First-principles data

At the r²SCAN ΔSCF level, an In atom (with a share of the trapped electrons; neighbours O at 2.06, 2.31, 2.31 and 2.38 Å; nearest metal Zn at 2.86 Å; 1.63 Å from the defect) at an O vacancy (charge 0; the missing O was bonded to 3 In and 1 Zn; nearest metals Zn at 1.6 Å, In at 1.6 Å, In at 2.3 Å, In at 2.5 Å and Ga at 3.6 Å) in InGaZnO4 in the amorphous phase (remark: not checked against measurements; a learned potential made the glass) shows an In 3d XPS binding energy shift vs. the mean over In atoms in the defect-free film of 0.09 eV.